Simulation summary

V2NiGe [#123]
functional: r²SCAN
bare Drude plasma energy: 3.93 eV
minimum Drude plasma frequency over polarization directions: 2.64 eV
ħω of the lowest plasmon: 19.04 eV
opaque-surface solar absorptance α_sol: 43 %
daylight transmission at 10 nm thickness: 21 %
hyperbolic bandwidth: 0.00 eV

RhPt6Cu5 [#71]
functional: r²SCAN
bare Drude plasma energy: 3.62 eV
minimum Drude plasma frequency over polarization directions: 3.42 eV
plasmonic quality factor −ε1/ε2 at 633 nm: 0.83
opaque-surface solar absorptance α_sol: 26 %
daylight transmission at 10 nm thickness: 21 %
hyperbolic bandwidth: 0.00 eV

Ca2PtZn7 [P-4m2]
functional: r²SCAN
bare Drude plasma energy: 5.78 eV
minimum Drude plasma frequency over polarization directions: 3.67 eV
ħω of the lowest plasmon: 10.81 eV
plasmonic quality factor −ε1/ε2 at 633 nm: 2.0
opaque-surface solar absorptance α_sol: 21 %
daylight transmission at 10 nm thickness: 38 %

YZr4Zn5 [P4/mmm]
functional: r²SCAN
bare Drude plasma energy: 2.20 eV
minimum Drude plasma frequency over polarization directions: 1.50 eV
ħω of the lowest plasmon: 14.68 eV
opaque-surface solar absorptance α_sol: 46 %
daylight transmission at 10 nm thickness: 19 %
hyperbolic bandwidth: 0.00 eV

Ag4Au4Al [#139]
functional: r²SCAN
bare Drude plasma energy: 7.39 eV
minimum Drude plasma frequency over polarization directions: 7.05 eV
plasmonic quality factor −ε1/ε2 at 633 nm: 3.3
opaque-surface solar absorptance α_sol: 17 %
daylight transmission at 10 nm thickness: 48 %
hyperbolic bandwidth: 0.00 eV

CaLaZn2Ga2 [#164]
functional: r²SCAN
bare Drude plasma energy: 3.97 eV
minimum Drude plasma frequency over polarization directions: 3.58 eV
ħω of the lowest plasmon: 12.69 eV
plasmonic quality factor −ε1/ε2 at 633 nm: 0.22
opaque-surface solar absorptance α_sol: 42 %
daylight transmission at 10 nm thickness: 30 %

Mg2Pt2Al [#15]
functional: r²SCAN
bare Drude plasma energy: 3.92 eV
minimum Drude plasma frequency over polarization directions: 3.15 eV
ħω of the lowest plasmon: 14.11 eV
plasmonic quality factor −ε1/ε2 at 633 nm: 0.30
opaque-surface solar absorptance α_sol: 37 %
daylight transmission at 10 nm thickness: 32 %

Ca2Rh3PdGa4 [P-4m2]
functional: r²SCAN
bare Drude plasma energy: 4.10 eV
minimum Drude plasma frequency over polarization directions: 3.30 eV
ħω of the lowest plasmon: 13.28 eV
plasmonic quality factor −ε1/ε2 at 633 nm: 0.60
opaque-surface solar absorptance α_sol: 34 %
daylight transmission at 10 nm thickness: 30 %

Sr4Cu3Ga [#25]
functional: r²SCAN
bare Drude plasma energy: 3.44 eV
minimum Drude plasma frequency over polarization directions: 1.96 eV
ħω of the lowest plasmon: 9.84 eV
plasmonic quality factor −ε1/ε2 at 633 nm: 0.62
opaque-surface solar absorptance α_sol: 38 %
daylight transmission at 10 nm thickness: 45 %

CoPdIn2 [P4/mmm]
functional: r²SCAN
bare Drude plasma energy: 6.22 eV
minimum Drude plasma frequency over polarization directions: 5.30 eV
ħω of the lowest plasmon: 12.10 eV
opaque-surface solar absorptance α_sol: 42 %
daylight transmission at 10 nm thickness: 31 %
hyperbolic bandwidth: 0.00 eV

Y2AlSb [#38]
functional: r²SCAN+rVV10
bare Drude plasma energy: 3.55 eV
minimum Drude plasma frequency over polarization directions: 2.05 eV
ħω of the lowest plasmon: 14.57 eV
opaque-surface solar absorptance α_sol: 54 %
daylight transmission at 10 nm thickness: 37 %
hyperbolic bandwidth: 0.15 eV

HgInF [#129]
functional: r²SCAN
bare Drude plasma energy: 3.16 eV
minimum Drude plasma frequency over polarization directions: 1.61 eV
ħω of the lowest plasmon: 0.96 eV
onset of interband transitions: 1.57 eV
photon-energy span of the clear window above the plasmon: 0.62 eV
opaque-surface solar absorptance α_sol: 58 %

HfNi2Zn3 [#191]
functional: r²SCAN
bare Drude plasma energy: 4.77 eV
minimum Drude plasma frequency over polarization directions: 4.05 eV
ħω of the lowest plasmon: 13.34 eV
plasmonic quality factor −ε1/ε2 at 633 nm: 0.17
opaque-surface solar absorptance α_sol: 39 %
daylight transmission at 10 nm thickness: 29 %

Mn3Co [#123]
functional: r²SCAN
bare Drude plasma energy: 4.41 eV
minimum Drude plasma frequency over polarization directions: 3.90 eV
ħω of the lowest plasmon: 14.97 eV
opaque-surface solar absorptance α_sol: 48 %
daylight transmission at 10 nm thickness: 21 %
hyperbolic bandwidth: 0.00 eV

Li2Hg2In [P4/mbm]
functional: r²SCAN
bare Drude plasma energy: 6.53 eV
ħω of the lowest plasmon: 9.95 eV
plasmonic quality factor −ε1/ε2 at 633 nm: 1.7
opaque-surface solar absorptance α_sol: 19 %
daylight transmission at 10 nm thickness: 27 %
hyperbolic bandwidth: 0.00 eV

Mg2Ag6Ga [#136]
functional: r²SCAN
bare Drude plasma energy: 6.38 eV
minimum Drude plasma frequency over polarization directions: 5.93 eV
ħω of the lowest plasmon: 8.07 eV
plasmonic quality factor −ε1/ε2 at 633 nm: 1.3
opaque-surface solar absorptance α_sol: 21 %
daylight transmission at 10 nm thickness: 30 %